Computed values

HSE06 ΔSCF predicts that an O atom (bonded to 3 Al at 1.79 to 1.82 Å; 2.4 Å from the defect's centre; 5.0 Å into the amorphous Al2O3 from the interface) at an O vacancy (charge +2; 4.2 Å into the amorphous Al2O3 from the interface) in a stack of amorphous Al2O3 on amorphous In3GaZn2O8 (remark: atoms' shifts narrowly missed their lab check; one small model of the interface; includes a wider rearrangement of the stack; an unsure alignment) has a ΔEB(O 1s) referenced to the average line position inside the a-Al₂O₃ layer without the defect of 1.06 eV.
r²SCAN+rVV10//rev-vdW-DF2 predicts that Ta(CH₃)₃Cl₂(ads) → Ta(CH₃)₂Cl₂(ads) + CH₃(ads) on the Al-terminated (110) surface of Al₃Ta at a C₂H₅ precoverage of 5.0 nm⁻² (supercell area of 1.4 nm²) (remark: the same calculation in rev-vdW-DF2 missed its lab check on clean surfaces' barriers; the barrier may be too high, as the path starts above the reactants' lowest state; a lower path may have been missed; DFT didn't follow the whole path) has an ETS − EIS, with the adsorbed reactant as initial state of 1.51 eV and a transition-state level on the energy profile, with the gas-phase reactant as zero of 1.04 eV.
rev-vdW-DF2 predicts that CH2CCHC adsorbed on Rh(100) has a net charge of the adsorbed species by Bader analysis of -0.59 e, a work function change upon adsorption at one adsorbate per 1.16 nm² of -0.48 eV and a top harmonic vibrational frequency of the adsorbed species of 3016 cm^-1.
ωB97M-V/C-PCM//B3LYP-D4 gives SiH₃(CH₃) + HF → SiH₂F(CH₃) + H₂ (in water) (1 mol dm⁻³ in pure water, undissociated forms, no explicit solvent) (remark: checked against only a few measurements) a free-energy change ΔG from reactants to products at 25 °C of -106.3 kJ/mol.
HSE06 on r²SCAN geometries gives interstitial Bi in a-SiN:H with 20 at.% H (charge state q = 0, lowest-energy site per supercell, averaged over supercells) (remark: not checked against measurements; the glass is a bond-switching model) an E_sol (ref. free Bi atom) of -0.07 eV.
DFT-HSE06 gives N replacing one Si atom near the interface of the Si₂N₂O/Si(001) stack after H addition (Si side of interface 1, d = 3.9 Å) (remark: one site in one model; shallow levels aren't counted; includes a wider rearrangement of the stack) a thermodynamically stable charge state with the Fermi level at the Si valence band maximum of 2 e and an equilibrium charge state at EF = EC in Si of 0.00 e.
ωB97M-V//ωB97X-D3(BJ) gives the protonolysis reaction RhF₆(g) + CH₃CH₂OH(g) → Rh(CH₃CH₂O)F₅(g) + HF(g) (remark: this method missed its lab check on activation energies; spin-contaminated) a transition-state enthalpy at 298 K relative to the separated reactants, doublet path, step 2 of 2 of 2.4 kJ/mol.
DD-PBE0 on HSE06 geometries gives the C(O)–Y(Hf) complex in HfZrO₄ (Pc) (spin-1/2 center of approximate C1 symmetry in the 0 charge state, on the O site bonded to 2 Hf and 2 Zr (mean bond length 2.19 Å), polar o-phase, Hf and Zr ordered on alternate (001) planes) (remark: this charge is never the stable one) a net unpaired spin on all carbon atoms combined of 0.65 electrons, a net unpaired spin on all hafnium atoms combined of 0.07 electrons, a net unpaired spin on all oxygen atoms combined of 0.24 electrons, a net unpaired spin on all yttrium atoms combined of 0.03 electrons and a net unpaired spin on all zirconium atoms combined of 0.02 electrons.
r²SCAN+rVV10 predicts that one HF molecule in bond-switch-generated a-SiO₂ of normal density (at one cell's bottleneck, in a ring of 8 Si and 8 O atoms, centred 1.98 Å from the nearest atom of the undisturbed glass, closest contact H to O 1.60 Å, at the transition state) (remark: the glass is a bond-switching model) has a harmonic wavenumber ν̃ of the highest-frequency guest mode in a rigid glass matrix of 3550 cm^-1, a 2nd largest harmonic wavenumber of the guest species with the host immobilized of 800 cm^-1, an ω_harm of the guest (3rd highest mode, fixed host) of 630 cm^-1, an ω_harm of the guest (4th highest mode, fixed host) of 280 cm^-1 and an ω_harm of the guest (5th highest mode, fixed host) of 130 cm^-1.
HSE06 on r²SCAN geometries gives a Zn atom (bonded to 4 O; 3.81 Å from the defect) at an O vacancy (charge +2; the missing O was bonded to 3 Ga and 1 Zn; nearest metals Ga at 1.9 Å, Ga at 2.3 Å, Zn at 2.5 Å, Ga at 2.8 Å and Ga at 3.0 Å) in amorphous GaZnO_x (Ga/Zn = 5/1) (remark: such values missed their lab check; a learned potential made the glass; includes a lasting rearrangement of the glass) a zinc-67 quadrupolar coupling C_Q of -22.1 MHz.
DFT-HSE06 gives a-Ga-Zn-O (Ga:Zn = 1:1) containing an O_i defect (at a site where it rests at charge 0 as a peroxide ion, with O bonded to Zn at 1.96 Å, Zn at 2.07 Å, and O bonded to Zn at 2.03 Å, Zn at 2.16 Å, Zn at 2.19 Å, Zn at 2.42 Å, Fermi level at the conduction band minimum, against ½O2) (remark: a learned potential made the glass; not checked against measurements, and a related check on crystals missed; one site in one model; may include the glass's own relaxation) a formation energy of the defect in the 0 charge state of 0.89 eV and a formation energy of the defect in the -2 charge state of -2.30 eV.
RPBE predicts that a single Ag adatom on 3% biaxially tensile-strained Co(0001) (remark: the same calculation in r2SCAN+rVV10 missed its lab check on metal adatoms) has an energy change on adsorbing an isolated atom on the surface (negative if bound) of -1.968 eV.